Calculated properties

- V3AgO8 (space group C2/m, monoclinic): r²SCAN shifted to the HSE06 gap α_direct at λ = 589 nm 19 per μm
- TiCr2Li2S6 (space group C2/m, monoclinic): r²SCAN shifted to the HSE06 gap α_direct at λ = 589 nm 26 per μm
- RhAgBr4 (space group C2/m, monoclinic): r²SCAN+rVV10 shifted to the HSE06 gap α_direct at λ = 589 nm 9.4 per μm
- AgS2 (space group C2/m, monoclinic): r²SCAN+rVV10 shifted to the HSE06 gap α_direct at λ = 589 nm 45 per μm
- IrZnSr3O6 (space group C2/c, monoclinic): r²SCAN shifted to the HSE06 gap α_direct at λ = 589 nm 30 per μm
- NaMnTiS3 (space group P-1): r²SCAN shifted to the HSE06 gap α_direct at λ = 589 nm 11 per μm